With hybrid DFT (HSE06), we obtain for an arsenic atom occupying an oxygen lattice site (AsO) in zincite (ZnO) (charge +1, spin 1, about C1 symmetry, nucleus: Zn with 3 O at 1.92 Å and 1 As at 2.47 Å, 2.47 Å from the atom with the most spin) (remark: the isotropic part lacks core polarization) a principal component of A(⁶⁷Zn) with the smallest absolute value of 6.01 MHz, an intermediate-magnitude principal value of the ⁶⁷Zn hyperfine tensor of -10.0 MHz and a ⁶⁷Zn A-tensor principal value (largest by magnitude) of -10.4 MHz.